Crystal  Case  Functional  Remark  Energy of the transition state relative to the gas-phase reactant [eV]
elementary step Mo((CH<sub>3</sub>)<sub>3</sub>CN)2(N(CH<sub>3</sub>)<sub>2</sub>)2(ads) → Mo((CH<sub>3</sub>)<sub>3</sub>CN)2(N(CH<sub>3</sub>)<sub>2</sub>)(ads) + N(CH<sub>3</sub>)<sub>2</sub>(ads) on NH-precovered Mo(321) (9.0 NH nm⁻²)  1.67 nm² cell  rev-vdW-DF2  this method missed its lab check on clean surfaces' barriers; the layer rearranges into a higher form than its reference, and a lower one may exist; the search may have missed a lower arrangement of the layer; any barrier to entering the layer is left out  -1.74